{"compound": "P3 Pd7 Sc1 Sr2", "space_group": "I-4m2", "system": "Y substituting for Sr (Y_Sr), 1 of 4 replaced", "method": "r2SCAN", "electronic density of states near the Fermi level (within about 0.4 eV) [states/eV per atom]": 0.355}
{"compound": "BaMgZn2Ga2", "space_group": "P-3m1", "system": "Li substituting for Zn, 1 in 18", "method": "PBEsol", "substitution energy E_sub [eV]": 0.16}
{"compound": "S1 Sb3 Te4 Y8", "space_group": "R-3m", "system": "Ge substituting for Sb (Ge_Sb), 1 of 6 replaced", "method": "HSE06", "remark": "doubtful: it includes the strain energy of another functional's geometry", "substitution energy E_sub [eV]": 0.07}
{"compound": "Mg1 O2 V1", "space_group": "I4_1/amd", "method": "r2SCAN+SOC", "highest spin magnetic moment among all atomic sites [μB]": 2.512, "largest magnitude of the atomic orbital moment μ_L [μB]": 0.023}
{"compound": "Cs1 Fe1 H6 Mg1 Rb1", "space_group": "P3m1", "method": "AM05", "ΔH_f [eV/atom]": -0.31}
{"compound": "Al2 Fe1", "space_group": "Fd-3m", "system": "neutral Al-on-Fe antisite defect (Al_Fe), 24-site supercell", "method": "PBEsol+SOC", "electronic density of states near the Fermi level (within about 0.4 eV) [states/eV per atom]": 0.648}
{"compound": "Hg4SeS3", "space_group": "Pm", "method": "r2SCAN+D3(BJ)", "B_0 [GPa]": 24}
{"compound": "SnMoO4", "space_group": "I41md", "system": "(110) surface, 4.7 Å film", "method": "HSE06", "remark": "not the ground state", "net magnetization [μ_B/atom]": 0.00}